Computed values

Calculations on tetragonal TaV$_{7}$ [I4/mmm] (P = 8 GPa) with PET-MAD-S 1.6 (machine-learned potential) yield a volume of 13.4 Å³ per atom.
Calculations on Pb2SeTe [P-3m1] with PBEsol yield a volume of 38.2 Å³ per atom.
With MACE-MPA-0 (machine-learned potential), we obtain for Co4AuSn5 [P4/mmm] a volume of 17.0 Å³ per atom.
Calculations on AsFCl2 [No. 8] (under 1 GPa pressure) with PET-MAD-S 1.6+D3(BJ) (machine-learned potential) (remark: doubtful: it relaxed to a cell whose proportions differ from the given one's by over 8%) yield a volume of 23.8 Å³ per atom.
With WC, we obtain for tetragonal Tl$_{2}$MnF$_{4}$ [I4/mmm] a volume of 16.9 Å³ per atom.
With r²SCAN, we obtain for cubic MgZnSc$_{4}$Se$_{8}$ [F-43m] (biaxial ε$_{∥}$ = +0.5%, (001) plane) a volume of 24.5 Å³ per atom.
With GFN1-xTB (tight binding), we obtain for Pb2Se3 [C2/c] (remark: doubtful: it relaxed to a cell whose proportions differ from the given one's by over 8%) a volume of 25.6 Å³ per atom.
With PBEsol, we obtain for ZrV2Se4 [Cm] a volume of 19.2 Å³ per atom.